DFT results

Task: estimate the the study of a defect in HSE06 (with r2SCAN+rVV10's lattice and size correction) result for a vacant chlorine site in Sc4Se3SCl4 (space group Cmm2, no. 35).
Answer: defect's donor level by HSE06, below the conduction-band bottom 0.09 eV and distance of the anion vacancy's deepest level from a band edge, by HSE06 0.09 eV

Task: estimate the the study of a defect in HSE06 (with r2SCAN's lattice and size correction) result for a vacant sulfur site in lithium mercury indium sulfide Li2HgIn2S5 (space group Cm, no. 8).
Answer: defect's donor level by HSE06, below the conduction-band bottom 1.22 eV and distance of the anion vacancy's deepest level from a band edge, by HSE06 0.97 eV

Q: What does the study of a defect in HSE06 (in r2SCAN+rVV10's lattice) give for a substitutional chlorine impurity at the sulfur site in YSI (space group R3m, no. 160)?
A: The defect's donor level by HSE06, below the conduction-band bottom is 0.49 eV, the defect's acceptor level by HSE06, above the valence-band top is 3.63 eV and the defect's deepest level by HSE06, from the nearer band edge is 0.49 eV.

Task: estimate the the study of a defect in HSE06 (with r2SCAN+rVV10's lattice and size correction) result for interstitial H in CuHgAlSe3 (space group C2221).
Answer: defect's donor level by HSE06, below the conduction-band bottom 0.23 eV, defect's acceptor level by HSE06, above the valence-band top 1.06 eV and defect's deepest level by HSE06, from the nearer band edge 0.23 eV

Q: What does the study of a defect in HSE06 (with r2SCAN's lattice and size correction) give for Cu on Al's site in ZnGaAlGeN4 (space group P21)?
A: The defect's donor level by HSE06, below the conduction-band bottom is 3.38 eV, the defect's acceptor level by HSE06, above the valence-band top is 0.91 eV and the defect's deepest level by HSE06, from the nearer band edge is 0.91 eV.

Q: What does the study of a defect in HSE06 (with r2SCAN+rVV10's lattice and size correction) give for a substitutional arsenic impurity at the selenium site in Se2S6 (space group Fddd, no. 70)?
A: The defect's donor level by HSE06, below the conduction-band bottom is 2.30 eV, the defect's acceptor level by HSE06, above the valence-band top is 2.00 eV and the defect's deepest level by HSE06, from the nearer band edge is 0.83 eV.

Task: estimate the the study of a defect in HSE06 (on r2SCAN's structures) result for a vacant oxygen site in mercury titanium oxide HgTiO3 (space group P-1, no. 2).
Answer: defect's donor level by HSE06, below the conduction-band bottom 1.15 eV and distance of the anion vacancy's deepest level from a band edge, by HSE06 1.15 eV

Task: estimate the the study of a defect in HSE06 (with r2SCAN's lattice and size correction) result for the hydrogen interstitial in cubic BAs (space group F-43m, no. 216).
Answer: defect's donor level by HSE06, below the conduction-band bottom 1.07 eV and defect's deepest level by HSE06, from the nearer band edge 0.76 eV

Q: What does the study of a defect in HSE06 (with r2SCAN's lattice and size correction) give for a vacant oxygen site in K2NbSbO6 (space group Fm-3m, no. 225)?
A: The defect's donor level by HSE06, below the conduction-band bottom is 1.82 eV, the defect's acceptor level by HSE06, above the valence-band top is 3.61 eV and the distance of the anion vacancy's deepest level from a band edge, by HSE06 is 1.82 eV.